First-principles data

Sb₂Y₃Al₃N₈ (Pm) by DFT-PBE -> reciprocal of the direction-averaged inverse hole effective mass 1.144 mₑ
Ge₄Te₃Se (R3m) by PET-OMAD-S (machine-learned potential) -> polycrystalline shear modulus in the Voigt-Reuss-Hill approximation 25.26 GPa, isotropic Young's modulus in the Voigt–Reuss–Hill (VRH) scheme 62.66 GPa, elastic constant C11 82.36 GPa, elastic constant C12 21.20 GPa, elastic constant C13 29.87 GPa, elastic constant C33 45.72 GPa
Si2Se3S (C2) by SevenNet-l3i5+D3(BJ) (machine-learned potential) -> mean atomic volume 24.1 Å³/atom
indium gallium antimonide (InGaSb₂) (P3m1), (112̄0) slab, 6.7 Å thin film by DFT-PBEsol -> calculated energy band gap 0.47 eV; vs experimental value: bulk Ga0.5In0.5Sb (alloy, F-43m): band gap 0.43 eV